Computed values

a 6-atom Ir cluster on TiN(111), with a full layer of O in the places of the next N, and H on one O in three (adsorption only, no surface reaction) was studied in r²SCAN+rVV10 (remark: this method missed its lab check; a larger cell may hold a lower, longer shape; rests on an intact structure that is metastable against reacting with the surface; an idealized termination; the flat form isn't level), where its energy of the heaped or upright form less the flat-lying form equals -2.75 eV.
Within rev-vdW-DF2, a 3-atom Cu cluster on α-cristobalite SiO2(101) with 4.9 F per nm² (unreacted with the surface) (remark: the same calculation in r2SCAN+rVV10 missed its lab check; the flat form isn't level) is found to have an energy of the heaped or upright form less the flat-lying form of -0.11 eV.
Bi cluster with 4 atoms on H-covered Si(111), at one H per top Si atom (adsorption only, no surface reaction) was studied in PBEsol (remark: the same calculation in r2SCAN+rVV10 missed its lab check; the flat form isn't level), where its energy of the heaped or upright form less the flat-lying form equals -1.80 eV.
In3/MoS2 monolayer, freestanding, with 1 in 16 top S atoms vacant (adsorption only, no surface reaction) was studied in PBEsol (remark: the same calculation in r2SCAN+rVV10 missed its lab check; only one of the forms has an atom in the vacancy; a much lower form may have been missed; the heaped form may be barely stable, or a saddle; the flat form isn't level), where its energy of the heaped or upright form less the flat-lying form equals 2.40 eV.